Computed values

defect chalcopyrite CdGa2Te4 was studied in PBEsol, where its harmonic mean of the directional hole effective masses equals 0.195 mₑ, its G_VRH equals 17.47 GPa, its Young's modulus (Voigt–Reuss–Hill average) equals 44.04 GPa, its second-order elastic constant C11 equals 44.67 GPa and its second-order elastic constant C12 equals 19.06 GPa.
Measurements on ZnSe (F-43m) at ambient pressure find a hole mass of 0.6 m_e (density-of-states). zinc-blende ZnSe (space group F-43m) (at 1.5 GPa) was studied in PBE+D3(BJ), where its harmonic mean of the directional hole effective masses equals 0.233 mₑ.
Within PBEsol, 2H-LiNbS2 (space group P6_3/mmc) (at 6 GPa) is found to have a harmonic mean of the directional hole effective masses of 0.541 mₑ.
Ga2AlAs3 (space group I-4m2) (+1.5% [100] uniaxial strain) was studied in r2SCAN, where its harmonic mean of the directional hole effective masses equals 0.165 mₑ, its strain energy equals 1.929 meV per atom and its axial stress under uniaxial loading (tensile positive) equals 1.786 GPa.
Within PBEsol, MgHgS2 (space group P-4m2) (+1% biaxial strain in the (001) plane) is found to have a harmonic mean of the directional hole effective masses of 0.336 mₑ, a G_VRH of 16.63 GPa, a Young's modulus (Voigt–Reuss–Hill average) of 45.44 GPa, a second-order elastic constant C11 of 89.52 GPa and a second-order elastic constant C12 of 38.17 GPa.
ordered In0.75Ga0.25P (space group P-43m) was studied in LDA, where its harmonic mean of the directional hole effective masses equals 0.150 mₑ and its energy of mixing ΔE_mix (reference states: InP and GaP, both in space group F-43m) equals 16.03 meV per atom.
B4 MgS was studied in PBEsol, where its harmonic mean of the directional hole effective masses equals 0.645 mₑ, its G_VRH equals 17.75 GPa, its Young's modulus (Voigt–Reuss–Hill average) equals 48.29 GPa, its second-order elastic constant C11 equals 84.48 GPa and its second-order elastic constant C12 equals 49.91 GPa.
Al2AsSb (space group P-4m2) (+1.5% biaxial strain in the (001) plane) was studied in PBE+D3(BJ), where its harmonic mean of the directional hole effective masses equals 0.181 mₑ, its strain energy equals 3.216 meV per atom and its mean in-plane stress σ∥ (positive = tensile) equals 1.322 GPa.
GaBPSb (space group P3m1) was studied in r2SCAN, where its harmonic mean of the directional hole effective masses equals 0.233 mₑ.
ordered K0.25Na0.75MgSb (space group I4mm) was studied in PBEsol (remark: doubtful), where its harmonic mean of the directional hole effective masses equals 0.266 mₑ.
Experimentally, SiC (6H, P63mc) at ambient pressure has a hole mass of 1 m_e. SiC (space group P3m1) (at 2.5 GPa) was studied in GFN1-xTB (tight binding), where its harmonic mean of the directional hole effective masses equals 0.927 mₑ.
ordered Ga0.5Al0.5P (space group P-4m2) was studied in PBEsol, where its harmonic mean of the directional hole effective masses equals 0.269 mₑ, its G_VRH equals 49.18 GPa, its Young's modulus (Voigt–Reuss–Hill average) equals 124.0 GPa, its second-order elastic constant C11 equals 161.5 GPa and its second-order elastic constant C12 equals 34.07 GPa.
rock-salt LiCl (space group Fm-3m) (+3.6% biaxial strain in the (001) plane) was studied in PBEsol (remark: doubtful), where its harmonic mean of the directional hole effective masses equals 1.114 mₑ.
Within r2SCAN, YScIn2N4 (space group I-4m2) (remark: doubtful) is found to have a harmonic mean of the directional hole effective masses of 0.818 mₑ.
TiSi2C3 (space group I-4m2) was studied in LDA, where its harmonic mean of the directional hole effective masses equals 0.708 mₑ, its G_VRH equals 83.26 GPa, its Young's modulus (Voigt–Reuss–Hill average) equals 220.2 GPa, its second-order elastic constant C11 equals 418.8 GPa and its second-order elastic constant C12 equals 52.43 GPa.
MgCN2 (space group R-3m) was studied in PBE, where its harmonic mean of the directional hole effective masses equals 1.248 mₑ.
Experimentally, CdS (wurtzite, P63mc) has a hole mass of 0.8 m_e. CdS (space group P63mc) was studied in GLLB-SC, where its harmonic mean of the directional hole effective masses equals 0.413 mₑ.
HgCd2S3 (space group P3m1) was studied in PBEsol, where its harmonic mean of the directional hole effective masses equals 0.131 mₑ, its G_VRH equals 17.07 GPa, its Young's modulus (Voigt–Reuss–Hill average) equals 46.85 GPa, its second-order elastic constant C11 equals 90.50 GPa and its second-order elastic constant C12 equals 50.06 GPa.
Within AM05, half-Heusler HfPtGe (space group F-43m) (+2.4% uniaxial strain along [001]) is found to have a harmonic mean of the directional hole effective masses of 0.311 mₑ.
Within LDA, ordered Cd0.5Zn0.5S (space group P-4m2) is found to have a harmonic mean of the directional hole effective masses of 0.293 mₑ.
Within LDA, sinoite (Si2N2O) is found to have a harmonic mean of the directional hole effective masses of 2.385 mₑ.
Within MS2, rock-salt SrSe (space group Fm-3m) (+1.5% [001] uniaxial strain) is found to have a harmonic mean of the directional hole effective masses of 0.488 mₑ, a strain energy of 1.736 meV per atom and an axial stress under uniaxial loading (tensile positive) of 1.383 GPa.
Within GLLB-SC, HfSiC2 (space group R3m) is found to have a harmonic mean of the directional hole effective masses of 1.224 mₑ.
CaMg2As2 (space group P-3m1) was studied in r²SCAN+D3(BJ), where its harmonic mean of the directional hole effective masses equals 0.287 mₑ.